DFT results

hydrogen adatom on the (0001) surface of ruthenium
functional: r2SCAN+rVV10//rev-vdW-DF2
remark: the same calculation in rev-vdW-DF2 missed its lab check
formation energy relative to H2(g): -0.73 eV

atomic O adsorbed on Mo(110) precovered with 1.7 PhEt per nm², 1.75 nm² cell, PhEt: ethylbenzene
functional: RPBE//rev-vdW-DF2
remark: the same calculation in rev-vdW-DF2 missed its lab check on clean surfaces; the search may have missed a lower arrangement of the layer
formation energy relative to H2O(g) and H2(g): -1.43 eV

O vacancy in low-density a-InGaZnO4 (density 5.53 g/cm³), mean over 4 sampled sites with 2 In + 1 Ga around O, Fermi level at the conduction band bottom, relative to ½O2
functional: HSE06 hybrid DFT
remark: a learned potential made the glass; not checked against measurements
formation energy of the defect in the +2 charge state: 3.52 eV